Crystal & Symmetry & Theory & Phonon-limited TCR at 300 K (r2SCAN, including any SOC correction) [% per K] \\
\hline
RhSn$_{2}$ & #140 & Ziman's formula (on r2SCAN's electron-phonon coupling, with PBEsol's spin-orbit correction) & 0.348 \\
Y$_{3}$Te$_{4}$ & #65 & Ziman's formula (on r2SCAN's electron-phonon coupling, with PBEsol's spin-orbit correction) & 0.350 \\
α-tantalum hemicarbide & #164 & Ziman's formula (on r2SCAN's electron-phonon coupling, with PBEsol's spin-orbit correction) & 0.411 \\
Y$_{3}$CBi & #65 & Ziman's formula (on r2SCAN's electron-phonon coupling, with PBEsol's spin-orbit correction) & 0.368 \\
Sr$_{2}$PtCu & #160 & Ziman's formula (on r2SCAN's electron-phonon coupling, with PBEsol's spin-orbit correction) & 0.346 \\
Ag$_{2}$CuAsTe$_{4}$ & #121 & Ziman's formula (on r2SCAN's electron-phonon coupling, with PBEsol's spin-orbit correction) & 0.341 \\
BaCaSn2 & Cmcm & Ziman's formula (on r2SCAN's electron-phonon coupling, with PBEsol's spin-orbit correction) & 0.344 \\
Ta$_{2}$V$_{3}$Si & #194 & Ziman's formula (on r2SCAN's electron-phonon coupling, with PBEsol's spin-orbit correction) & 0.377 \\